Simulation summary

| formula | space group | method | ΔEf [eV per atom] |
|---|---|---|---|
| ZrP2O7 | Pnnm | r2SCAN | -2.84 |
| AlCdBSe4 | I-4 | r²SCAN+rVV10 | -0.62 |
| CsCl-type RhMg | - | PBE | -0.44 |
| ZrCu2Br6 | C2 | r²SCAN+rVV10 | -1.01 |
| Cd3(OH)6·2H2O | P2/m | r²SCAN+rVV10 | -1.13 |
| Ir4AcB4 | I4/m | r2SCAN | -0.53 |
| CsYBeSe3 | Cmcm | r2SCAN | -1.66 |
| Al2Ga4La3Sr | Amm2 | r2SCAN | -0.60 |